Calculated properties

According to r2SCAN+rVV10, the reaction Si-O + H2 → Si-H + H-O of one molecule with one Si-O bond in amorphous-phase Zn2SiO4 (at one 1.62 Å bond picked for a low transition state, with the attacked Si bonded to 4 O, and the leaving O to 1 Si and 2 Zn at angles of 120° and 141° to the bond, with the molecule beside it, before it reacts) (remark: a learned potential made the glass) has a distance from the attacked Si to the leaving O of 1.62 Å, a distance from the attacked Si to the molecule's attacking H of 2.65 Å, a distance from the molecule's attacking H to the transferred H of 0.75 Å and a distance from the leaving O to the transferred H of 3.02 Å.